ωB97X-D3(BJ) gives gaseous Cu(allyl)2 (name: bis(allyl)copper) a stockholder (Hirshfeld) charge on Cu of 0.46 e, a Hirshfeld charge on each allyl ligand of -0.23 e, a Hirshfeld spin population ρ_spin(Cu) of 0.24, a lowest Hirshfeld spin population on one allyl ligand of 0.37 and a highest Hirshfeld spin population on one allyl ligand of 0.39.
r2SCAN+rVV10 predicts that a full inhibitor layer of butanal (bound by butanal → C4H7O* + ½ H2) on bare Co(0001) (1.47 nm² cell, 6.1 molecules per nm²) has a work function Φ of 3.51 eV.
HISS gives oxygen vacancy in 3:2:1 amorphous In-Ga-Zn oxide (In:Ga:Zn cation ratio) (site-averaged) (remark: a learned potential made the glass; leaves out levels buried in the valence band, so may be too shallow; some of its traps are shallow in r2SCAN, and may ionise in a larger cell) a filled Kohn-Sham defect level relative to the conduction band minimum, charge 0 of -1.56 eV.
HSE06 hybrid DFT gives substitutional N at the O site in a-InGaZnO with In:Ga:Zn = 4:1:1 (EF = EC, relative to ½N₂ and ½O₂, O site with In neighbors at 2.05, 2.18, 2.26 and 2.46 Å in the pristine host) (remark: a learned potential made the glass; not checked against measurements, and a related check on crystals missed; one site in one model) an energy of formation for charge state +1 of 5.17 eV and an energy of formation for charge state -1 of 4.47 eV.
scalar-relativistic r2SCAN gives an isolated pair of neutral Kr and Re atoms (lowest electronic state found, spin-unrestricted) a number of spin-up minus spin-down electrons with the atoms 2.4 Å apart of 5, a number of spin-up minus spin-down electrons with the atoms 2.6 Å apart of 5, a number of spin-up minus spin-down electrons with the atoms 2.8 Å apart of 5, a number of spin-up minus spin-down electrons with the atoms 3 Å apart of 5, a number of spin-up minus spin-down electrons with the atoms 3.25 Å apart of 5 and a number of spin-up minus spin-down electrons with the atoms 3.5 Å apart of 5.
ωB97X-D3(BJ) predicts that gaseous BF3(NHMe2) (name: (dimethylamine)trifluoroboron) has a B–F distance (center to ligand) of 1.380 angstrom, an interatomic distance d(B-N) of 1.662 angstrom, a minimum F-B-F angle of 113 °, a maximum bond angle θ(F-B-F) of 114 °, a F-B-N bond angle (min.) of 105 ° and a widest angle at boron between B–F and B–N bonds of 106 °.
r2SCAN meta-GGA predicts that C at the Σ7(111) twist GB in fcc Cu (A = 1.16 nm² per solute) (remark: only its sign was checked against measurements) has a Rice-Wang strengthening energy per solute atom (positive = strengthening, negative = embrittling), solute left at its as-cleaved site of 0.73 eV and a change in ideal work of separation per area, solute remaining where cleavage leaves it of 0.10 J/m2.
ωB97M(2)//PBE0-D3(BJ) predicts that the gas-phase reaction GaCl2(NEt2) → GaCl(NEt2) + Cl (remark: not checked against measurements) has a BDE_298 of 424.7 kJ/mol.
r2SCAN meta-GGA gives an interstitial C atom in β-Si₃N₄ (spin state with total moment 2 μB for defect charge 0 and 1 μB for defect charge -1) (remark: such energies were too low in their lab check) a vertical transition energy for radiative electron capture, initial charge state 0 of 1.85 eV, an E_abs for electron photoemission to the conduction band from q = -1 (vertical) of 4.55 eV, an Eem^vert (h⁺ capture, initial q = -1) of 0.44 eV and a vertical excitation energy from the VBM to the defect level, initial charge state 0 of 3.14 eV.
r2SCAN+rVV10//rev-vdW-DF2 predicts that SiH₂I₂* dissociation to SiH₂I* + I* over Ti-precovered (17.6 nm⁻²), Si-terminated C54-TiSi₂(111) (supercell area of 1.36 nm²) (remark: the same calculation in rev-vdW-DF2 missed its lab check on clean surfaces' barriers; no saddle, as the path falls straight to the products; a reactant or product has no intact minimum; further bonds break past the saddle) has a highest energy on the proposed pathway, relative to the vapor-phase reactant of -5.54 eV.
ωB97M-V//ωB97X-D3(BJ) gives gaseous In(SiH3) (name: (silyl)indium) a spin multiplicity of the ground state of 1.
rev-vdW-DF2 gives an ordered monolayer of the phosphonic acid C12H27O3P (R-PO(OH)2 → RPO3H* + ½ H2, R = dodecyl) on clean W(110) single-crystal surface (packing density 3.54 molecules/nm², 1 per supercell) (remark: this kind of calculation missed its lab check; such tilts were far too large) a cant angle of the chains from the surface normal of 50 °.